crystal & symmetry & method & mean plasma frequency [eV] \\
\hline
KBa₃Hg₂Sb₂O₁₂ & No. 224 & r2SCAN+rVV10, from the Fermi surface & 2.68 \\
RbBiO₃ & No. 221 & r2SCAN, from the Fermi surface & 2.52 \\
rock salt BiSe & - & r2SCAN, from the Fermi surface & 8.70 \\
Ac₂Te₃S₂ & No. 63 & r2SCAN, from the Fermi surface & 5.87 \\
1T-GeTe2 & P-3m1 & r2SCAN+D4, from the Fermi surface & 4.55 \\
Zr₂CN & No. 123 & r2SCAN, from the Fermi surface & 6.16 \\
In3S4 & Cmmm & r2SCAN, from the Fermi surface & 4.13 \\
CsHf₄Zr₆As₈Te₄ & No. 10 & r2SCAN, from the Fermi surface & 3.01 \\